DFT results

SiH4/GaAs(110)-(OH,H) with one OH on every top Ga and one H on every top As, undissociated, 0.74 molecules/nm² | rev-vdW-DF2//r²SCAN+rVV10 (remark: not checked against measurements; the surface is metastable, as it has a lower form) | adsorption energy (negative if bound): -0.21 eV
gas-phase reaction Ti(CH3)2Cp2 → Ti(CH2)Cp2 + CH4 | transition-state theory on ωB97M-V//PBE0-D3(BJ) with Lindemann falloff (remark: this method missed its lab check on main-group rates; unsure, as CCSD(T) disagrees) | log10(k/s⁻¹) at 300 °C and 100 Pa N2: -0.7
chlorine substituting for oxygen in amorphous indium gallium zinc oxide (In:Ga:Zn = 3:1:1), site: O, original bonds: O–Ga 1.85 Å, O–Ga 1.95 Å, O–In 2.16 Å | HSE06 (remark: a learned potential made the glass; not checked against measurements; one site in one model) | O vacancy filling energy relative to ½Cl2 (q = 0 empty, q = +1 filled, EF at the CBM, negative if exothermic): -2.82 eV | O vacancy filling energy relative to ½Cl2 (q = +2 empty, q = +1 filled, EF at the CBM, negative if exothermic): -0.42 eV
Na2CdSn (P63/mmc), r2SCAN structure | r²SCAN + Boltzmann transport with a constant mean free path (remark: this method missed its lab check; its Fermi surface is small, so slight doping could change this greatly; the bands' parts of the mean Hall coefficient nearly cancel, so unequal scattering could change even its sign; so anisotropic that a polycrystal's value can lie far from the mean) | single-band carrier concentration at 295 K from the absolute value of the mean RH: 0.0724 ×10²² cm⁻³ | Hall-effect mobility at 295 K per nm of carrier mean free path: 3.38 cm²/Vs
bare CoSi2(111) slab whose topmost trilayer is Si–Co–Si, surface Co atom (bonded to 7 Si, and to Cl of the adsorbate; 0.5 Å below the adsorbate-free surface's top heavy atom; one of 2 alike) beside reacted SiCl4 (split into Cl2Si (on Co) and 2 × Cl (on Co and Si)), θ = 0.91 nm⁻² | r²SCAN+rVV10 (remark: other products may be lower) | distance from Co to its nearest bonded Si neighbour: 2.24 Å | largest bonded Co–Si distance: 2.40 Å | surface–adsorbate Co–Cl bond length: 2.37 Å
gas-phase dissociative electron attachment e⁻ + ZnEt(OtBu) → Zn(OtBu) + C2H5⁻ | r²SCAN-D4//ωB97X-D3(BJ) (remark: not checked against measurements) | Eth (thermochemical, 0 K): 3.16 eV
the aqueous equilibrium [WO2F3(H2O)]⁻ + HF ⇌ [WOF4(OH)]⁻ + H2O | PBE0-D3(BJ)/SMD//B3LYP-D4 with 12 explicit outer waters (remark: not checked against measurements, and ωB97M-V/SMD's mean absolute error on binding constants is 1.8 log units) | log10 equilibrium constant (25 °C): -2.2
O vacancy plus 2 F near the a-SiO2/a-InGaZnO4 heterointerface, model 2, distance from interface 1 into the amorphous InGaZnO4: 3.2 Å | r2SCAN (remark: one site in one model; a nearby site is lower; a lower state of another sort isn't counted; a lower structure may be missing; includes a wider rearrangement of the stack; not checked against measurements) | binding energy against dissociation into 2 free F atoms (positive = bound), at EF = EV of amorphous InGaZnO4: 7.40 eV | total detachment energy of 2 F to free atoms, Fermi level at midgap of amorphous InGaZnO4: 8.91 eV